When hexagonal Ni₃InSn₅ in P6/mmm, hexagonal is calculated with r2SCAN, the quadrupole coupling size (In) is 20.4 MHz and the highest NQR line (In) is 3.40 MHz.

When monoclinic Mn₃Fe₃(PO₄)₄ in P2₁, monoclinic is calculated with r²SCAN+U, the energy of formation is -2.28 eV per atom.

We ran r²SCAN+rVV10 on monoclinic Tl₂PaZr₂Se₆ in C2/m, monoclinic and found that its sizes of spin moments (with spin-orbit coupling, Pa) is 0.86 μB, its sizes of spin moments (with spin-orbit coupling, Zr) is 0.46 μB and its net spin moment (with spin-orbit coupling) is 2.85 μB per formula unit.

We ran r2SCAN on monoclinic Ta₂IrSi₂ in C2/m, monoclinic and found that its colour CIELAB (L*) is 77, its colour CIELAB (a*) is 0.00, its colour CIELAB (b*) is 2 and its colour CIELAB (C*) is 2.